Calculated properties

We ran DFT (PBEsol) on the Mg_Fe defect in HFeSe2 (No. 58) (+0.8% biaxial strain in the (001) plane (indexed on the ordered cell), 12.5% Mg doping) and found that its net spin magnetisation per cell is 6.519 μ_B and its largest local spin magnetic moment μ_spin is 0.863 μ_B.
When a neutral Sn vacancy in SnSiO4 (Cmmm) (under +1.5% of biaxial strain in the (001) plane ({001} on the underlying tetragonal axes), 24-atom cell) is calculated with r2SCAN meta-GGA (remark: doubtful: the moment doesn't fit the electron count, so bands are partly filled on this k-mesh), the net spin magnetisation per cell is 1.888 μ_B and the largest local spin magnetic moment μ_spin is 0.246 μ_B.
When the Mn_Sn defect (next to 2 Ge and 2 Si) in Sn3Si3Ge10 (No. 44) (site fraction 1/6) is calculated with DFT (PBE) (remark: doubtful: the moment doesn't fit the electron count, so bands are partly filled on this k-mesh), the net spin magnetisation per cell is 3.444 μ_B and the largest local spin magnetic moment μ_spin is 3.348 μ_B.
We ran vdW-DF-cx on Ti substituting for Nb in LuNbSe4 (P-6m2) (under -1% of biaxial strain in the (0001) plane, 1 in 4) (remark: doubtful) and found that its net spin magnetisation per cell is 0.008 μ_B.
When the H_i^{×} defect in Mg3MnTe4 (No. 115) (32 atoms per supercell) is calculated with DFT-LDA, the net spin magnetisation per cell is 1 μ_B and the largest local spin magnetic moment μ_spin is 3.864 μ_B.
When the V_Zr^{×} defect in ZrTiO4 (No. 88) (24 atoms per supercell) is calculated with DFT (PBEsol), the net spin magnetisation per cell is 4 μ_B and the largest local spin magnetic moment μ_spin is 0.468 μ_B.
We ran DFT (PBE) on the In_As^{×} defect (site 3 of 4) in In2GaSbAs2 (No. 156) (48 atoms per supercell) (remark: doubtful: the moment doesn't fit the electron count, so bands are partly filled on this k-mesh) and found that its net spin magnetisation per cell is 1.264 μ_B and its largest local spin magnetic moment μ_spin is 0.079 μ_B.
When the Li_Zn defect (site 1 of 2) in α-Zn3V2O8 (site fraction 1/6) is calculated with PBE+U (remark: doubtful: the moment doesn't fit the electron count, so bands are partly filled on this k-mesh), the net spin magnetisation per cell is 0.567 μ_B and the largest local spin magnetic moment μ_spin is 0.052 μ_B.
We ran r2SCAN meta-GGA on the N_O defect in Li2PdO2 (No. 71) (site fraction 1/18) and found that its net spin magnetisation per cell is 1 μ_B and its largest local spin magnetic moment μ_spin is 0.434 μ_B.
When the V_K^{×} defect in KPt2Se3 (No. 166) (24 atoms per supercell) is calculated with r2SCAN meta-GGA (remark: doubtful), the net spin magnetisation per cell is 0.335 μ_B and the largest local spin magnetic moment μ_spin is 0.027 μ_B.
We ran HSE06 hybrid DFT on the Hg_Na defect in NaIO2F2 (No. 63) (site fraction 1/4) (remark: doubtful) and found that its net spin magnetisation per cell is 1 μ_B.
We ran r2SCAN meta-GGA on the F_i^{×} defect in MgZnO2 (No. 166) (28 atoms per supercell) and found that its net spin magnetisation per cell is 1 μ_B and its largest local spin magnetic moment μ_spin is 0.449 μ_B.
We ran DFT (PBEsol) on the V_Cd^{×} defect in CdZn2O3 (No. 36) (24 atoms per supercell) (remark: doubtful: the moment doesn't fit the electron count, so bands are partly filled on this k-mesh) and found that its net spin magnetisation per cell is 1.468 μ_B and its largest local spin magnetic moment μ_spin is 0.321 μ_B.
When the As_Ge defect (next to 4 Si) in Si3Ge2Sn (No. 156) (ε_biaxial = +1%, strain plane (0001) in the ordered-cell basis, doping level 1/8) is calculated with DFT-LDA (remark: doubtful), the net spin magnetisation per cell is 0.000 μ_B and the largest local spin magnetic moment μ_spin is 0.000 μ_B.
We ran DFT (PBEsol) on the V_H^{×} defect in Y2H6P3F3 (No. 150) (42 atoms per supercell) and found that its net spin magnetisation per cell is 1 μ_B and its largest local spin magnetic moment μ_spin is 0.641 μ_B.
When Ca substituting for Y in YNbO4 (P2/c) (1 in 4) is calculated with DFT (PBEsol), the net spin magnetisation per cell is 0.914 μ_B and the largest local spin magnetic moment μ_spin is 0.057 μ_B.
When the V_Si^{×} defect in beta-Si3N4 (28 atoms per supercell) is calculated with DFT-LDA (remark: doubtful: the moment doesn't fit the electron count, so bands are partly filled on this k-mesh), the net spin magnetisation per cell is 3.286 μ_B and the largest local spin magnetic moment μ_spin is 0.774 μ_B.
We ran DFT (PBE) on a neutral Ge vacancy (site 1 of 3) in Ge3Si3N8 (Pm) (28-atom cell) and found that its net spin magnetisation per cell is 4 μ_B.
When the P_Se defect (site 2 of 3) in TiSn2Se6 (No. 164) (with 4.17% phosphorus) is calculated with PBE+D3(BJ) (remark: doubtful), the net spin magnetisation per cell is 0.323 μ_B and the largest local spin magnetic moment μ_spin is 0.035 μ_B.
We ran PBE+D3(BJ) on the V_Ga^{×} defect (site 4 of 4) in Ga4Te2SeS (No. 156) (32 atoms per supercell) (remark: doubtful) and found that its net spin magnetisation per cell is 0.168 μ_B and its largest local spin magnetic moment μ_spin is 0.022 μ_B.
We ran HSE03 on the Ag_Ca defect in CaMgF4 (No. 123) (site fraction 1/4) and found that its net spin magnetisation per cell is 1 μ_B.
We ran revPBE on a neutral H vacancy in SrH2 (Fm-3m) (24-atom cell) (remark: doubtful: the moment doesn't fit the electron count, so bands are partly filled on this k-mesh) and found that its net spin magnetisation per cell is 0.778 μ_B and its largest local spin magnetic moment μ_spin is 0.021 μ_B.
When the Cu_i^{×} defect in Ba2ZrSnO6 (No. 87) (30 atoms per supercell) is calculated with DFT (PBE) (remark: doubtful), the net spin magnetisation per cell is 0.114 μ_B and the largest local spin magnetic moment μ_spin is 0.029 μ_B.
When the V_Sb^{×} defect (site 2 of 3) in GeBiSb3Te7 (No. 156) (36 atoms per supercell) is calculated with B3LYP (remark: doubtful), the net spin magnetisation per cell is 0.500 μ_B and the largest local spin magnetic moment μ_spin is 0.035 μ_B.